Relaxed structures from a DFT study of H on N's site at the threading edge (a-type) dislocation in AlN (P63mc)

They can include metastable forms and reference structures, such as a clean host or a free molecule. Learned potentials proposed many of the starting structures, and made any amorphous part.

The defect in the dipole's cell (Al340HN339, charge +2), relaxed in r2SCAN:
680
Lattice="26.4386 0 -0.0002 1.6211 26.9622 -0.0001 0 0 9.9566" pbc="T T T"
Al 26.358 19.291 0.006
Al 22.136 24.465 -0.001
Al 20.861 19.057 0.116
Al 20.04 21.946 0.102
Al 24.413 22.049 0.143
Al 23.623 18.703 0.18
N 6.211 8.751 1.85
N 8.985 9.06 1.813
N 22.208 16.224 1.838
N 18.904 0.2 1.9
N 22.174 0.158 1.899
N 25.473 0.254 1.896
N 2.361 0.422 1.894
N 15.593 0.366 1.896
N 5.685 0.593 1.895
N 12.274 0.561 1.897
N 8.98 0.662 1.897
N 20.56 2.826 1.892
N 23.795 2.834 1.892
N 0.629 2.934 1.892
N 17.314 2.906 1.894
N 3.947 3.101 1.893
N 14.017 3.076 1.895
N 7.31 3.304 1.897
N 10.663 3.294 1.897
N 19.002 5.524 1.889
N 22.181 5.484 1.887
N 25.369 5.524 1.888
N 2.157 5.646 1.893
N 15.797 5.642 1.893
N 5.454 5.862 1.9
N 12.516 5.856 1.9
N 8.984 6.246 1.927
N 20.658 8.194 1.881
N 23.722 8.188 1.881
N 17.616 8.292 1.88
N 26.775 8.277 1.879
N 3.337 8.463 1.875
N 14.629 8.473 1.875
N 11.758 8.75 1.85
N 22.194 10.888 1.875
N 25.179 10.941 1.875
N 19.215 10.965 1.875
N 1.687 11.122 1.875
N 16.278 11.153 1.875
N 4.59 11.372 1.867
N 13.376 11.384 1.867
N 7.487 11.621 1.851
N 10.482 11.623 1.851
N 20.724 13.62 1.871
N 23.675 13.595 1.871
N 17.818 13.835 1.878
N 26.591 13.781 1.877
N 3.059 14.026 1.874
N 14.905 14.052 1.874
N 5.988 14.238 1.866
N 11.978 14.247 1.866
N 8.984 14.313 1.863
N 25.075 16.422 1.875
N 19.351 16.505 1.882
N 1.527 16.684 1.882
N 16.438 16.728 1.881
N 4.472 16.882 1.876
N 13.49 16.901 1.874
N 7.471 16.985 1.872
N 10.492 16.991 1.871
N 23.54 19.048 1.938
N 26.342 19.318 1.884
N 18.066 19.386 1.88
N 2.867 19.515 1.884
N 15.085 19.549 1.882
N 5.904 19.633 1.88
N 8.976 19.68 1.879
N 12.047 19.651 1.879
N 23.984 21.794 1.923
N 20.19 21.907 1.946
N 27.365 22.042 1.898
N 16.939 22.116 1.901
N 4.173 22.213 1.893
N 7.375 22.311 1.888
N 10.556 22.33 1.888
N 13.735 22.264 1.891
N 22.142 24.436 1.914
N 25.496 24.52 1.895
N 18.783 24.625 1.899
N 2.404 24.717 1.898
N 15.471 24.818 1.898
N 5.703 24.88 1.894
N 12.206 24.947 1.894
N 8.963 24.967 1.893
N 20.969 19.164 1.962
Al 18.922 2.02 2.472
Al 22.177 1.981 2.472
Al 25.452 2.064 2.473
Al 2.323 2.22 2.473
Al 15.631 2.173 2.472
Al 5.659 2.399 2.472
Al 12.305 2.372 2.472
Al 8.984 2.479 2.472
Al 20.581 4.631 2.473
Al 23.783 4.638 2.473
Al 0.571 4.731 2.474
Al 17.373 4.71 2.474
Al 3.846 4.891 2.476
Al 14.116 4.872 2.475
Al 7.21 5.098 2.494
Al 10.766 5.089 2.495
Al 19.103 7.321 2.477
Al 22.187 7.28 2.476
Al 25.279 7.319 2.477
Al 1.909 7.437 2.479
Al 16.05 7.437 2.478
Al 4.907 7.626 2.479
Al 13.063 7.625 2.479
Al 7.73 7.933 2.485
Al 10.24 7.93 2.485
Al 20.682 9.98 2.478
Al 23.703 9.972 2.478
Al 17.687 10.085 2.477
Al 26.709 10.066 2.478
Al 3.226 10.257 2.474
Al 14.744 10.272 2.473
Al 6.124 10.523 2.468
Al 11.846 10.526 2.467
Al 8.986 10.758 2.465
Al 19.211 12.741 2.479
Al 22.193 12.655 2.48
Al 25.184 12.711 2.48
Al 1.684 12.909 2.477
Al 16.289 12.947 2.474
Al 4.592 13.156 2.472
Al 13.379 13.17 2.47
Al 7.505 13.369 2.471
Al 10.465 13.372 2.471
Al 23.689 15.337 2.488
Al 20.705 15.369 2.485
Al 17.813 15.622 2.479
Al 26.608 15.555 2.485
Al 3.068 15.811 2.478
Al 14.904 15.842 2.475
Al 6.003 16.008 2.474
Al 11.965 16.019 2.473
Al 8.984 16.08 2.473
Al 22.192 17.904 2.507
Al 25.059 18.17 2.529
Al 19.408 18.289 2.489
Al 1.466 18.468 2.486
Al 16.511 18.52 2.479
Al 4.428 18.663 2.478
Al 13.531 18.684 2.475
Al 7.456 18.764 2.474
Al 10.503 18.77 2.473
Al 22.403 20.568 2.511
Al 25.859 21.038 2.504
Al 18.492 21.146 2.468
Al 2.629 21.284 2.479
Al 15.279 21.33 2.471
Al 5.81 21.414 2.473
Al 12.121 21.435 2.472
Al 8.971 21.464 2.472
Al 20.402 23.686 2.465
Al 23.832 23.657 2.487
Al 27.237 23.836 2.478
Al 17.068 23.911 2.468
Al 4.102 24.001 2.474
Al 7.355 24.102 2.472
Al 10.577 24.122 2.472
Al 13.801 24.057 2.472
Al 22.149 26.287 2.473
Al 18.83 26.435 2.468
Al 25.465 26.353 2.475
Al 2.361 26.516 2.474
Al 15.511 26.622 2.471
Al 5.68 26.678 2.472
Al 8.965 26.769 2.471
Al 12.225 26.751 2.471
N 7.698 7.841 4.337
N 10.272 7.837 4.337
N 6.127 10.496 4.348
N 11.843 10.497 4.349
N 8.985 10.729 4.322
N 7.512 13.351 4.346
N 10.458 13.353 4.346
N 22.213 17.855 4.335
N 18.923 2.032 4.384
N 22.178 1.992 4.383
N 25.451 2.083 4.381
N 2.321 2.246 4.382
N 15.631 2.195 4.384
N 5.661 2.425 4.387
N 12.303 2.394 4.388
N 8.984 2.5 4.388
N 20.584 4.639 4.377
N 23.782 4.649 4.377
N 0.566 4.747 4.377
N 17.379 4.72 4.379
N 3.839 4.912 4.381
N 14.123 4.889 4.383
N 7.223 5.129 4.389
N 10.752 5.119 4.389
N 19.109 7.318 4.369
N 22.188 7.281 4.369
N 25.273 7.32 4.368
N 1.893 7.431 4.365
N 16.066 7.426 4.366
N 4.874 7.602 4.358
N 13.096 7.597 4.359
N 20.68 9.974 4.366
N 23.704 9.968 4.366
N 17.683 10.07 4.365
N 26.712 10.057 4.364
N 3.229 10.24 4.362
N 14.74 10.251 4.362
N 22.192 12.648 4.365
N 19.2 12.725 4.364
N 25.194 12.701 4.364
N 1.695 12.895 4.364
N 16.276 12.926 4.364
N 4.603 13.138 4.359
N 13.367 13.15 4.358
N 20.697 15.35 4.365
N 23.696 15.323 4.365
N 26.611 15.544 4.368
N 17.799 15.595 4.366
N 3.07 15.799 4.367
N 14.896 15.825 4.365
N 6.006 15.997 4.36
N 11.959 16.006 4.359
N 8.982 16.07 4.357
N 19.382 18.231 4.357
N 25.036 18.15 4.376
N 1.437 18.464 4.377
N 16.519 18.506 4.374
N 4.414 18.658 4.371
N 13.535 18.677 4.369
N 7.45 18.762 4.368
N 10.502 18.767 4.367
N 18.482 21.137 4.399
N 25.8 21.071 4.411
N 2.596 21.295 4.392
N 15.292 21.332 4.385
N 5.796 21.423 4.381
N 12.128 21.441 4.378
N 8.969 21.472 4.377
N 23.856 23.645 4.392
N 20.408 23.738 4.388
N 17.08 23.927 4.391
N 27.221 23.852 4.391
N 4.091 24.02 4.386
N 7.352 24.119 4.382
N 10.579 24.136 4.381
N 13.808 24.071 4.384
N 22.154 26.29 4.393
N 25.466 26.365 4.388
N 2.357 26.54 4.385
N 18.831 26.463 4.387
N 15.513 26.644 4.387
N 5.679 26.702 4.385
N 8.966 26.79 4.384
N 12.226 26.77 4.385
N 22.53 20.621 4.536
Al 7.311 3.333 4.95
Al 10.66 3.323 4.95
Al 5.443 5.872 4.935
Al 12.527 5.864 4.935
Al 8.982 6.304 4.856
Al 11.753 8.712 4.95
Al 8.986 9 4.935
Al 18.899 0.238 4.963
Al 22.177 0.198 4.962
Al 25.486 0.296 4.961
Al 15.58 0.406 4.963
Al 2.37 0.46 4.961
Al 5.69 0.622 4.959
Al 12.266 0.59 4.96
Al 8.978 0.686 4.958
Al 17.31 2.934 4.959
Al 20.559 2.852 4.96
Al 23.799 2.863 4.959
Al 0.634 2.966 4.958
Al 3.95 3.132 4.956
Al 14.012 3.105 4.956
Al 19.005 5.535 4.958
Al 22.182 5.497 4.959
Al 25.368 5.538 4.957
Al 2.15 5.66 4.952
Al 15.804 5.652 4.953
Al 20.657 8.188 4.963
Al 23.722 8.183 4.963
Al 17.616 8.281 4.962
Al 26.775 8.27 4.962
Al 3.333 8.447 4.96
Al 14.633 8.454 4.96
Al 6.217 8.714 4.95
Al 19.204 10.942 4.967
Al 22.193 10.868 4.969
Al 25.189 10.921 4.968
Al 1.701 11.099 4.964
Al 16.263 11.126 4.963
Al 4.607 11.346 4.959
Al 13.36 11.356 4.958
Al 7.501 11.589 4.955
Al 10.47 11.591 4.955
Al 20.71 13.582 4.974
Al 23.684 13.56 4.976
Al 26.613 13.75 4.969
Al 17.792 13.796 4.967
Al 3.082 13.998 4.964
Al 14.883 14.023 4.963
Al 6.006 14.214 4.961
Al 11.961 14.223 4.96
Al 8.984 14.293 4.958
Al 22.204 16.164 5.009
Al 19.315 16.432 4.977
Al 25.091 16.37 4.987
Al 1.546 16.657 4.973
Al 16.415 16.698 4.969
Al 4.486 16.861 4.968
Al 13.475 16.881 4.966
Al 7.476 16.972 4.963
Al 10.487 16.978 4.962
Al 20.922 18.926 4.971
Al 23.52 18.947 4.969
Al 26.333 19.298 5.003
Al 18.056 19.352 4.993
Al 2.863 19.501 4.977
Al 15.08 19.535 4.972
Al 5.905 19.629 4.969
Al 12.044 19.646 4.967
Al 8.976 19.678 4.965
Al 24.085 21.857 4.957
Al 16.905 22.14 4.976
Al 19.984 22.064 5.021
Al 27.383 22.073 4.982
Al 4.179 22.231 4.97
Al 7.377 22.324 4.965
Al 10.555 22.341 4.964
Al 13.728 22.276 4.968
Al 22.145 24.482 4.974
Al 25.518 24.576 4.97
Al 18.754 24.689 4.973
Al 2.417 24.755 4.967
Al 15.459 24.848 4.966
Al 5.711 24.908 4.964
Al 8.966 24.988 4.962
Al 12.202 24.968 4.963
Al 22.251 20.658 6.679
N 11.758 8.749 6.829
N 6.211 8.751 6.828
N 8.986 9.06 6.792
N 4.59 11.373 6.845
N 13.376 11.383 6.845
N 7.487 11.621 6.829
N 10.482 11.623 6.829
N 5.988 14.238 6.845
N 11.978 14.247 6.844
N 8.984 14.313 6.841
N 10.491 16.991 6.85
N 23.524 19.09 6.817
N 20.931 19.151 6.787
N 20.319 21.865 6.817
N 18.907 0.196 6.878
N 22.174 0.162 6.877
N 25.475 0.258 6.873
N 2.361 0.423 6.873
N 15.599 0.356 6.877
N 5.685 0.593 6.874
N 12.276 0.558 6.875
N 8.98 0.661 6.875
N 20.559 2.826 6.871
N 23.795 2.835 6.871
N 0.63 2.936 6.87
N 17.315 2.905 6.872
N 3.947 3.101 6.872
N 14.019 3.073 6.874
N 7.31 3.304 6.875
N 10.664 3.293 6.875
N 19.002 5.524 6.867
N 22.181 5.485 6.866
N 25.369 5.525 6.867
N 2.157 5.647 6.871
N 15.798 5.641 6.872
N 5.454 5.862 6.878
N 12.517 5.854 6.879
N 8.984 6.246 6.905
N 20.658 8.195 6.859
N 23.721 8.189 6.859
N 17.616 8.293 6.859
N 26.775 8.279 6.858
N 3.336 8.463 6.853
N 14.629 8.473 6.854
N 22.194 10.891 6.855
N 25.178 10.944 6.854
N 19.216 10.967 6.854
N 1.686 11.123 6.853
N 16.278 11.152 6.854
N 20.726 13.629 6.852
N 23.672 13.605 6.853
N 17.817 13.835 6.856
N 26.591 13.784 6.853
N 3.059 14.027 6.853
N 14.905 14.051 6.852
N 22.204 16.267 6.873
N 25.075 16.427 6.86
N 19.342 16.505 6.86
N 1.528 16.687 6.861
N 16.435 16.726 6.857
N 4.472 16.882 6.854
N 13.489 16.902 6.853
N 7.471 16.985 6.85
N 26.334 19.334 6.879
N 18.065 19.381 6.869
N 2.861 19.513 6.862
N 15.087 19.549 6.86
N 5.902 19.633 6.858
N 8.976 19.68 6.857
N 12.047 19.651 6.857
N 23.965 21.818 6.862
N 27.35 22.044 6.885
N 16.964 22.11 6.875
N 4.169 22.212 6.871
N 7.374 22.311 6.867
N 10.557 22.329 6.866
N 13.742 22.262 6.869
N 22.157 24.438 6.895
N 25.498 24.528 6.886
N 18.805 24.596 6.885
N 2.403 24.717 6.876
N 15.477 24.812 6.875
N 5.703 24.88 6.872
N 12.208 24.945 6.872
N 8.964 24.967 6.871
Al 25.453 2.066 7.449
Al 6.124 10.523 7.446
Al 11.846 10.525 7.446
Al 8.986 10.758 7.443
Al 4.591 13.156 7.45
Al 13.379 13.17 7.449
Al 7.505 13.369 7.45
Al 10.465 13.372 7.449
Al 25 18.203 7.439
Al 18.517 21.128 7.443
Al 25.779 21.068 7.419
Al 2.616 21.285 7.446
Al 5.808 21.414 7.449
Al 12.124 21.435 7.45
Al 8.971 21.464 7.449
Al 23.852 23.623 7.434
Al 20.448 23.659 7.449
Al 27.232 23.837 7.447
Al 7.355 24.102 7.45
Al 25.467 26.356 7.441
Al 2.361 26.517 7.449
Al 5.68 26.678 7.449
Al 12.226 26.75 7.45
Al 8.966 26.769 7.449
Al 18.922 2.017 7.45
Al 22.176 1.982 7.45
Al 2.323 2.221 7.45
Al 15.634 2.168 7.451
Al 5.659 2.399 7.451
Al 12.307 2.37 7.451
Al 8.984 2.479 7.45
Al 20.581 4.631 7.451
Al 23.783 4.639 7.452
Al 0.571 4.732 7.452
Al 17.373 4.709 7.452
Al 3.846 4.891 7.454
Al 14.117 4.871 7.454
Al 7.21 5.098 7.472
Al 10.768 5.088 7.473
Al 19.103 7.322 7.455
Al 22.187 7.281 7.455
Al 25.279 7.32 7.455
Al 1.909 7.438 7.457
Al 16.05 7.437 7.456
Al 4.907 7.626 7.457
Al 13.063 7.624 7.457
Al 7.73 7.933 7.463
Al 10.24 7.929 7.463
Al 20.682 9.982 7.457
Al 23.702 9.975 7.457
Al 17.688 10.086 7.455
Al 26.708 10.069 7.456
Al 3.225 10.257 7.452
Al 14.744 10.272 7.451
Al 19.212 12.745 7.457
Al 22.192 12.66 7.459
Al 25.182 12.718 7.458
Al 1.682 12.911 7.453
Al 16.289 12.947 7.453
Al 20.702 15.384 7.463
Al 23.687 15.355 7.465
Al 17.81 15.622 7.458
Al 26.606 15.561 7.454
Al 3.067 15.813 7.454
Al 14.902 15.841 7.453
Al 6.002 16.009 7.452
Al 11.965 16.019 7.451
Al 8.984 16.08 7.451
Al 22.209 18.013 7.459
Al 19.424 18.293 7.455
Al 1.452 18.473 7.463
Al 16.508 18.515 7.459
Al 4.424 18.663 7.454
Al 13.531 18.685 7.453
Al 7.455 18.764 7.451
Al 10.502 18.77 7.451
Al 15.288 21.327 7.45
Al 17.074 23.904 7.453
Al 4.1 24.001 7.45
Al 10.578 24.121 7.45
Al 13.804 24.055 7.451
Al 22.155 26.283 7.452
Al 18.84 26.42 7.451
Al 15.514 26.618 7.45
N 19.109 7.319 9.347
N 22.187 7.283 9.348
N 25.273 7.322 9.347
N 1.893 7.432 9.344
N 16.067 7.426 9.344
N 4.875 7.602 9.336
N 13.097 7.597 9.337
N 7.699 7.84 9.315
N 10.272 7.836 9.315
N 20.681 9.977 9.344
N 23.703 9.972 9.344
N 17.685 10.073 9.343
N 26.711 10.059 9.343
N 3.23 10.238 9.339
N 14.741 10.252 9.34
N 6.128 10.496 9.327
N 11.844 10.496 9.327
N 8.986 10.728 9.3
N 19.204 12.735 9.342
N 22.191 12.659 9.343
N 25.189 12.711 9.342
N 1.7 12.888 9.341
N 16.277 12.927 9.343
N 4.605 13.136 9.337
N 13.367 13.149 9.337
N 7.513 13.35 9.325
N 10.458 13.352 9.325
N 20.694 15.378 9.337
N 23.688 15.353 9.341
N 26.635 15.525 9.34
N 17.8 15.601 9.346
N 3.079 15.797 9.344
N 14.895 15.824 9.343
N 6.01 15.996 9.338
N 11.959 16.005 9.337
N 8.984 16.07 9.335
N 22.191 18.03 9.339
N 25.074 18.121 9.328
N 19.403 18.254 9.348
N 4.422 18.656 9.349
N 13.533 18.676 9.347
N 7.453 18.761 9.345
N 10.503 18.767 9.345
N 18.923 2.027 9.362
N 22.175 1.993 9.362
N 25.454 2.091 9.359
N 2.322 2.248 9.36
N 15.634 2.188 9.362
N 5.661 2.425 9.365
N 12.304 2.393 9.366
N 8.984 2.5 9.366
N 20.583 4.639 9.355
N 17.379 4.719 9.357
N 23.781 4.65 9.355
N 0.566 4.75 9.355
N 3.839 4.913 9.36
N 14.124 4.888 9.361
N 7.223 5.129 9.367
N 10.753 5.119 9.367
N 1.454 18.459 9.354
N 16.511 18.501 9.351
N 18.463 21.145 9.367
N 25.825 21.073 9.379
N 2.613 21.291 9.364
N 15.289 21.332 9.362
N 5.801 21.423 9.358
N 12.128 21.441 9.356
N 8.97 21.472 9.354
N 23.884 23.65 9.376
N 20.428 23.659 9.374
N 17.076 23.924 9.368
N 27.229 23.857 9.37
N 4.094 24.021 9.364
N 7.353 24.119 9.36
N 10.58 24.137 9.359
N 13.808 24.071 9.362
N 22.154 26.276 9.373
N 18.839 26.441 9.364
N 25.471 26.393 9.359
N 2.359 26.545 9.363
N 15.513 26.642 9.364
N 5.68 26.703 9.363
N 8.966 26.79 9.362
N 12.226 26.77 9.363
H 21.241 20.691 9.559
Al 8.982 6.304 9.834
Al 18.899 0.231 9.941
Al 22.173 0.2 9.941
Al 25.493 0.311 9.94
Al 15.584 0.397 9.939
Al 2.373 0.463 9.94
Al 5.691 0.623 9.937
Al 12.266 0.589 9.938
Al 8.979 0.686 9.936
Al 17.311 2.932 9.937
Al 20.558 2.852 9.938
Al 23.798 2.864 9.937
Al 0.636 2.97 9.936
Al 3.95 3.133 9.934
Al 14.014 3.103 9.934
Al 7.312 3.334 9.928
Al 10.66 3.323 9.928
Al 19.004 5.535 9.936
Al 22.181 5.498 9.937
Al 25.368 5.539 9.935
Al 2.151 5.662 9.931
Al 15.805 5.652 9.931
Al 5.443 5.872 9.913
Al 12.527 5.864 9.913
Al 20.657 8.19 9.941
Al 23.721 8.185 9.941
Al 17.617 8.283 9.94
Al 26.775 8.271 9.94
Al 3.334 8.446 9.939
Al 14.634 8.454 9.938
Al 6.218 8.714 9.928
Al 11.753 8.712 9.928
Al 8.986 9 9.913
Al 19.205 10.947 9.945
Al 22.192 10.875 9.946
Al 25.187 10.925 9.945
Al 1.704 11.095 9.942
Al 16.263 11.127 9.941
Al 4.608 11.345 9.937
Al 13.361 11.356 9.937
Al 7.501 11.589 9.933
Al 10.47 11.591 9.933
Al 26.621 13.738 9.948
Al 17.793 13.8 9.945
Al 3.085 13.996 9.941
Al 14.883 14.022 9.941
Al 6.008 14.213 9.939
Al 11.962 14.222 9.938
Al 8.985 14.293 9.936
Al 22.188 16.215 9.941
Al 16.412 16.697 9.949
Al 4.492 16.861 9.946
Al 13.474 16.881 9.944
Al 7.479 16.972 9.941
Al 10.487 16.978 9.941
Al 5.91 19.629 9.946
Al 12.043 19.646 9.945
Al 8.977 19.678 9.943
Al 4.189 22.232 9.947
Al 7.38 22.325 9.943
Al 10.556 22.341 9.942
Al 13.728 22.276 9.945
Al 25.555 24.633 9.942
Al 18.766 24.655 9.946
Al 2.427 24.763 9.946
Al 15.46 24.847 9.944
Al 5.713 24.909 9.943
Al 8.966 24.989 9.941
Al 12.202 24.968 9.941
Al 20.712 13.599 9.951
Al 23.678 13.575 9.953
Al 25.127 16.331 9.955
Al 19.311 16.455 9.955
Al 1.558 16.652 9.95
Al 18.042 19.36 9.953
Al 2.876 19.499 9.954
Al 15.076 19.536 9.95
Al 16.909 22.137 9.952
Al 27.434 22.079 9.951
